DFT results

HSE06 run on trigonal Cr₂MoVN₄ (space group P3m1, no. 156), +0.8% biaxial strain in the (0001) plane finished: V/N = 9 A^3/atom
r²SCAN run on tetragonal TaNbCu₃Al₃ (space group P4mm, no. 99) (remark: without LO-TO splitting) finished: highest phonon wavenumber at q = 0 (without LO–TO splitting) = 351 cm⁻¹
PBEsol run on tetragonal TbMn₂B₂ (space group I4/mmm, no. 139) (remark: not the ground state) finished: calculated electronic band gap = 0.0 eV
r²SCAN run on hexagonal Sc₂WB₆ (space group P6/mmm, no. 191) finished: V/N = 9 A^3/atom